## Co2W2NbTa3 (space group Pmm2)
MACE-MPA-0 (machine-learned potential) results
G_VRH: 72.08 GPa
polycrystalline Young's modulus (Hill): 195.6 GPa
Poisson's ratio (Hill): 0.357
speed of sound (longitudinal, polycrystalline): 4.672 km s⁻¹
v_t (polycrystal): 2.205 km s⁻¹
Debye temperature (elastic): 295.0 K

## Co3RuSi8 (space group Cmmm)
PET-OMat-S (machine-learned potential) results
G_VRH: 56.87 GPa
polycrystalline Young's modulus (Hill): 153.2 GPa
Poisson's ratio (Hill): 0.347
speed of sound (longitudinal, polycrystalline): 6.884 km s⁻¹
v_t (polycrystal): 3.332 km s⁻¹
Debye temperature (elastic): 467.3 K

## cubic MoSrO3
PET-MAD-S 1.6 (machine-learned potential) results
G_VRH: 77.20 GPa
polycrystalline Young's modulus (Hill): 201.6 GPa
c11: 311.3 GPa
c12: 103.2 GPa
c44: 63.11 GPa
Poisson's ratio (Hill): 0.305
experiment: shear modulus = 70 GPa (cubic perovskite)

## Al3U (space group Pm-3m)
SevenNet-0 (machine-learned potential) results
G_VRH: 36.95 GPa
polycrystalline Young's modulus (Hill): 98.47 GPa
Poisson's ratio (Hill): 0.333
speed of sound (longitudinal, polycrystalline): 4.638 km s⁻¹
v_t (polycrystal): 2.323 km s⁻¹
Debye temperature (elastic): 289.0 K
experiment: Debye temperature = 378 K (calorimetric, compacted powder, from low-temperature T^3 term, adiabatic calorimetry)

## CuPdRhZr (space group Pmmm)
PET-OMat-S (machine-learned potential) results
G_VRH: 76.40 GPa
polycrystalline Young's modulus (Hill): 199.3 GPa
Poisson's ratio (Hill): 0.304
speed of sound (longitudinal, polycrystalline): 5.253 km s⁻¹
v_t (polycrystal): 2.787 km s⁻¹
Debye temperature (elastic): 373.0 K

## Pd4MnTi3 (space group P4/mmm)
PET-OMat-S (machine-learned potential) results
G_VRH: 36.05 GPa
polycrystalline Young's modulus (Hill): 100.4 GPa
c11: 184.2 GPa
c12: 144.7 GPa
c13: 138.9 GPa
c33: 190.2 GPa

## Fe2S3N (space group Cc)
PET-OMat-S (machine-learned potential) results
G_VRH: 118.2 GPa
polycrystalline Young's modulus (Hill): 284.7 GPa
maximum zone-centre phonon frequency ω_max of the modelled cell: 555.2 cm-1
energy relative to the ordered Pm structure: -33.44 meV atom⁻¹
Poisson's ratio (Hill): 0.204
speed of sound (longitudinal, polycrystalline): 7.864 km s⁻¹

## SnCr3 (space group Pm-3n)
PET-OMat-S (machine-learned potential) results
G_VRH: 81.00 GPa
polycrystalline Young's modulus (Hill): 215.4 GPa
c11: 341.2 GPa
c12: 144.9 GPa
c44: 71.24 GPa
Poisson's ratio (Hill): 0.329

## CdAg2SiS4 (space group I-42m)
PET-MAD-S 1.6 (machine-learned potential) results
G_VRH: 16.80 GPa
polycrystalline Young's modulus (Hill): 46.09 GPa
c11: 73.27 GPa
c12: 54.07 GPa
c13: 51.38 GPa
c33: 78.63 GPa

## C26H16Se2 (space group P2/c)
SevenNet-0+D3(BJ) (machine-learned potential) results
remark: doubtful: it relaxed to a cell whose proportions differ from the given one's by over 8%
G_VRH: 2.79 GPa
polycrystalline Young's modulus (Hill): 7.48 GPa
Poisson's ratio (Hill): 0.342

## Sc2MgSiO6 (space group R-3)
DFT-r2SCAN results
G_VRH: 98.32 GPa
polycrystalline Young's modulus (Hill): 244.3 GPa
c11: 354.2 GPa
c12: 135.3 GPa
c13: 52.93 GPa

## Pd12VTi2 (space group I4/m)
SevenNet-0 (machine-learned potential) results
G_VRH: 30.57 GPa
polycrystalline Young's modulus (Hill): 86.67 GPa
c11: 204.9 GPa
c12: 146.4 GPa
c13: 171.8 GPa
c33: 183.2 GPa

## PdPtFe2 (space group Pmmm)
PET-OMat-S (machine-learned potential) results
G_VRH: 124.2 GPa
polycrystalline Young's modulus (Hill): 190.7 GPa
Poisson's ratio (Hill): -0.232
speed of sound (longitudinal, polycrystalline): 3.994 km s⁻¹
v_t (polycrystal): 3.079 km s⁻¹
Debye temperature (elastic): 415.6 K

## Mg3BeTe4 (space group P-4m2)
SevenNet-0 (machine-learned potential) results
G_VRH: 15.43 GPa
polycrystalline Young's modulus (Hill): 41.33 GPa
c11: 67.51 GPa
c12: 25.20 GPa
c13: 35.17 GPa
c33: 59.43 GPa

## VMgI4 (space group P2/m)
r2SCAN+D3(BJ) results
G_VRH: 11.43 GPa
polycrystalline Young's modulus (Hill): 28.57 GPa
largest single-site spin moment (m_max): 2.663 μB
Poisson's ratio (Hill): 0.250

## Ir4Rh4Zn4MgAl3 (space group P-42m)
PET-OMAD-S (machine-learned potential) results
G_VRH: 95.25 GPa
polycrystalline Young's modulus (Hill): 246.1 GPa
c11: 295.8 GPa
c12: 150.7 GPa
c13: 151.2 GPa
c33: 278.9 GPa